Calculated properties

compound, case, theory, remark, total electron impact ionisation cross-section at 70 eV [Å²], total electron impact ionisation cross-section at 100 eV [Å²], total electron impact ionisation cross-section at 200 eV [Å²], total electron impact ionisation cross-section at 500 eV [Å²], total electron impact ionisation cross-section at 1000 eV [Å²]
gaseous SnH(NH2)3, name: triamidohydridotin, binary-encounter-Bethe (BEB) theory on G0W0 levels//ωB97X-D3(BJ), not checked against measurements, 12.9, 12.5, 9.79, 5.69, 3.43
gaseous MgPhCl, name: chloro(phenyl)magnesium, binary-encounter-Bethe (BEB) theory on G0W0 levels//ωB97X-D3(BJ), not checked against measurements, 20.6, 19.6, 15.1, 8.63, 5.18
gaseous InCl(NMe3), name: chloro(trimethylamine)indium, binary-encounter-Bethe (BEB) theory on G0W0 levels//ωB97X-D3(BJ), not checked against measurements, 19.9, 19.3, 15.3, 9.05, 5.52
gaseous RuH(PF3)3, name: hydridotris(trifluorophosphine)ruthenium, binary-encounter-Bethe (BEB) theory on G0W0 levels//ωB97X-D3(BJ), not checked against measurements, 22.9, 23.9, 21.2, 13.6, 8.59
gaseous Al(OH), name: hydroxoaluminium, binary-encounter-Bethe (BEB) theory on G0W0 levels//ωB97X-D3(BJ), not checked against measurements, 5.55, 5.23, 4.01, 2.31, 1.39
gaseous InCl(OH), name: chloro(hydroxo)indium, binary-encounter-Bethe (BEB) theory on G0W0 levels//ωB97X-D3(BJ), not checked against measurements, 9.82, 9.69, 7.99, 4.90, 3.04
gaseous La(OH)(OEt)2, name: diethoxo(hydroxo)lanthanum, binary-encounter-Bethe (BEB) theory on G0W0 levels//ωB97X-D3(BJ), not checked against measurements, 24.2, 23.8, 19.2, 11.4, 6.94
gaseous GeMe3(OtBu), name: (tert-butoxy)trimethylgermane, binary-encounter-Bethe (BEB) theory on G0W0 levels//ωB97X-D3(BJ), not checked against measurements, 26.8, 25.9, 20.4, 11.9, 7.16